Formula; Symmetry; System; Theory; Remark; Result
europium thiosilicate (Eu2SiS4); P21/m, #11; lutetium atom occupying a europium lattice site (site 2 of 2), 25% Lu; PBEsol+SOC; doubtful; "M_tot per cell 20.57 μ_B; maximum spin magnetic moment on a single atom 6.565 μ_B; maximum absolute local orbital moment 0.303 μ_B"
In3Cu4ScO8; P2/m, #10; neutral missing copper atom (site 2 of 2), 32-atom cell; r2SCAN+D3(BJ)-ATM; doubtful; "M_tot per cell 0.061 μ_B; maximum spin magnetic moment on a single atom 0.146 μ_B"
β-potassium borohydride; -; zinc atom occupying a boron lattice site, 1 in 8; PBEsol; -; "M_tot per cell 1 μ_B; maximum spin magnetic moment on a single atom 0.110 μ_B"
SnGe2Si13; P-42m, #111; indium atom occupying a germanium lattice site (site 1 of 2), 1 in 4; r²SCAN; doubtful; "M_tot per cell 0.260 μ_B; maximum spin magnetic moment on a single atom 0.025 μ_B"
RhKCs2Cl6; Fm-3m, #225; neutral missing cesium atom, 40-atom cell; DD-RSH-CAM; -; M_tot per cell 1 μ_B
Ag2SiS3; Cc; Pt substituting for Ag (site 1 of 2), 1 in 12; TASK; -; "M_tot per cell 1 μ_B; maximum spin magnetic moment on a single atom 0.446 μ_B"
hexagonal cadmium selenide; -; carbon atom occupying a selenium lattice site, 1 in 18; r²SCAN; -; M_tot per cell 2 μ_B
FeRuMg2O6; R3, #146; neutral missing magnesium atom (site 1 of 2), 40-atom cell; SCAN+rVV10; -; "M_tot per cell 30 μ_B; maximum spin magnetic moment on a single atom 4.027 μ_B"
Al7GaP8; P-42m, #111; silicon atom occupying an aluminum lattice site (site 2 of 4), 1 in 14; HSE06; doubtful; "M_tot per cell 0.000 μ_B; maximum spin magnetic moment on a single atom 0.000 μ_B"
ilmenite-type VCuO3; R-3, #148; tantalum atom occupying a copper lattice site, 1 in 8; PBEsol; doubtful: the cell isn't fully relaxed; "M_tot per cell 4 μ_B; maximum spin magnetic moment on a single atom 0.678 μ_B"
Cs2Pb2STe2; C2/m; neutral Pb-on-S antisite, 28-atom cell; r²SCAN; -; "M_tot per cell 2 μ_B; maximum spin magnetic moment on a single atom 0.718 μ_B"
U3As4; I-43d, #220; yttrium atom occupying a uranium lattice site, 1 in 12; HSE06; -; M_tot per cell 21 μ_B
layered RhLiO2; -; neutral missing rhodium atom, 28-atom cell; PBEsol; -; "M_tot per cell 3 μ_B; maximum spin magnetic moment on a single atom 0.270 μ_B"
θ-aluminum oxide; -; nickel atom occupying an aluminum lattice site (4-fold site), 1 in 16; r²SCAN; -; "M_tot per cell 3 μ_B; maximum spin magnetic moment on a single atom 1.939 μ_B"
zircon-type BVO; -; platinum atom occupying a vanadium lattice site, 1 in 6; r²SCAN; -; "M_tot per cell 1 μ_B; maximum spin magnetic moment on a single atom 0.300 μ_B"
6H-zinc sulphide; -; manganese atom occupying a zinc lattice site (site 3 of 3), 1 in 18; r²SCAN; -; "M_tot per cell 5 μ_B; maximum spin magnetic moment on a single atom 4.321 μ_B"
Ca2H3Br; P-3m1, #164; neutral missing bromine atom, 54-atom cell; MS2; -; "M_tot per cell 1 μ_B; maximum spin magnetic moment on a single atom 0.039 μ_B"
CuLi6B4O10; P1, #1; neutral missing oxygen atom (site 9 of 10), 42-atom cell; BEEF-vdW; doubtful: the moment doesn't fit the electron count, so bands are partly filled on this k-mesh; "M_tot per cell 0.719 μ_B; maximum spin magnetic moment on a single atom 0.276 μ_B"
ramsdellite-type titanium dioxide; -; hydrogen atom occupying an oxygen lattice site (site 2 of 2), 1 in 16; M06-2X; -; "M_tot per cell 1 μ_B; maximum spin magnetic moment on a single atom 0.453 μ_B"
MoSSe; P3m1; As substituting for Se (site 1 of 3), 8.33% As; TPSS; doubtful: the moment doesn't fit the electron count, so bands are partly filled on this k-mesh; "M_tot per cell 0.690 μ_B; maximum spin magnetic moment on a single atom 0.099 μ_B"
Sn4HfSSe9; -; arsenic atom occupying a selenium lattice site (site 2 of 9) in a sheet, 1 in 18; PBEsol; doubtful; "M_tot per cell 0.333 μ_B; maximum spin magnetic moment on a single atom 0.070 μ_B"
spinel magnesium orthogermanate; -; copper atom occupying a germanium lattice site, 25% Cu; PBEsol+SOC; -; "M_tot per cell 2.994 μ_B; maximum spin magnetic moment on a single atom 1.007 μ_B; maximum absolute local orbital moment 0.110 μ_B"
M-type lutetium tantalate; -; rhenium atom occupying a lutetium lattice site, 25% Re; LAK; -; "M_tot per cell 2 μ_B; maximum spin magnetic moment on a single atom 1.790 μ_B"
Zn2Cd2SSe3; Amm2, #38; bismuth atom occupying a selenium lattice site (site 2 of 2), 1 in 12; r²SCAN; -; "M_tot per cell 1 μ_B; maximum spin magnetic moment on a single atom 0.242 μ_B"
Sc4C3; I-43d, #220; iron atom occupying a scandium lattice site, 1 in 16; TASK; doubtful: the moment doesn't fit the electron count, so bands are partly filled on this k-mesh; "M_tot per cell 4.852 μ_B; maximum spin magnetic moment on a single atom 3.196 μ_B"
Ba3CaF8; I4/mmm; neutral Ba vacancy (site 1 of 2), 24-atom cell; WC; -; "M_tot per cell 2 μ_B; maximum spin magnetic moment on a single atom 0.155 μ_B"
AlB2N3; Pm, #6; neutral missing nitrogen atom (site 2 of 6), 48-atom cell; PBEsol; -; "M_tot per cell 1 μ_B; maximum spin magnetic moment on a single atom 0.098 μ_B"
Cd2SnO4; Pbam; C substituting for O (5-fold site), 1 in 16; r2SCAN+D3(BJ); -; "M_tot per cell 2 μ_B; maximum spin magnetic moment on a single atom 1.005 μ_B"
CrBiF6; R-3, #148; neutral missing bismuth atom, 32-atom cell; r²SCAN; -; "M_tot per cell 8.998 μ_B; maximum spin magnetic moment on a single atom 2.839 μ_B"
RuY7O12; P-1, #2; far pair; PBEsol; -; "M_tot per cell 2 μ_B; maximum spin magnetic moment on a single atom 0.695 μ_B"
RhYSr3O6; R-3c, #167; calcium atom occupying an yttrium lattice site, 1 in 4; r²SCAN; -; "M_tot per cell 1 μ_B; maximum spin magnetic moment on a single atom 0.218 μ_B"
copper germanate (CuGeO3); -; neutral missing oxygen atom (site 2 of 3) in a sheet, 30-atom cell; r2SCAN+rVV10; not the ground state; "M_tot per cell 6 μ_B; maximum spin magnetic moment on a single atom 0.688 μ_B"